rock-salt MgO(100) grown on rutile IrO2(110); r2SCAN+rVV10 (remark: this method missed its lab check); out-of-plane high-frequency dielectric constant of the film: 3.02
P-1 HfZrO4(001) on Im-3m Nb(100); r2SCAN+rVV10 (remark: this method missed its lab check); out-of-plane high-frequency dielectric constant of the film: 4.52
epitaxial SrZrO3 grown on Ge(001), with 6 added O atoms; r2SCAN+rVV10 (remark: not checked against measurements); out-of-plane high-frequency dielectric constant of the film: 4.37
epitaxial BaO on Si(001), with 4 added O atoms; r2SCAN+rVV10 (remark: not checked against measurements); out-of-plane high-frequency dielectric constant of the film: 3.94
tetragonal LaOBr(001) grown on bcc Nb(110); r2SCAN+rVV10 (remark: this method missed its lab check); out-of-plane high-frequency dielectric constant of the film: 4.27
Pmc21 ScAlN2(100) on Fm-3m Au(111); r2SCAN+rVV10 (remark: carriers leaked into the film; this method missed its lab check); out-of-plane high-frequency dielectric constant of the film: 5.41
orthorhombic PbZrO3(001) (distorted by relaxation) grown on cubic TiC(100); r2SCAN+rVV10 (remark: this method missed its lab check); out-of-plane high-frequency dielectric constant of the film: 5.73
P-3m1 Ca(OH)2(0001) on Fm-3m Cu(100); r2SCAN+rVV10 (remark: this method missed its lab check); out-of-plane high-frequency dielectric constant of the film: 2.49
ferroelectric orthorhombic HfO2(100) grown on fcc Ni(100); r2SCAN+rVV10 (remark: this method missed its lab check); out-of-plane high-frequency dielectric constant of the film: 4.63
hexagonal AlN(10-10) grown on orthorhombic NiSi(011); r2SCAN+rVV10 (remark: this method missed its lab check); out-of-plane high-frequency dielectric constant of the film: 4.20
Pm-3m LaAlO3(110), distorted by relaxation, on Pm-3m RuAl(110); r2SCAN+rVV10 (remark: this method missed its lab check); out-of-plane high-frequency dielectric constant of the film: 4.45
P42/nmc ZrO2(001) on Fm-3m TaC(100); r2SCAN+rVV10 (remark: this method missed its lab check); out-of-plane high-frequency dielectric constant of the film: 4.75
monoclinic Al2O3(100) grown on cubic RuAl(110); r2SCAN+rVV10 (remark: this method missed its lab check); out-of-plane high-frequency dielectric constant of the film: 3.02
P-3m1 Mg(OH)2(0001) on Im-3m Fe(110); r2SCAN+rVV10 (remark: this method missed its lab check); out-of-plane high-frequency dielectric constant of the film: 2.56
hexagonal BN(0001) grown on cubic TaN(100), which rearranged; r2SCAN+rVV10 (remark: this method missed its lab check); out-of-plane high-frequency dielectric constant of the film: 2.74
trigonal Si3N4(10-10) grown on fluorite-type NiSi2(110), which rearranged; r2SCAN+rVV10 (remark: this method missed its lab check); out-of-plane high-frequency dielectric constant of the film: 4.07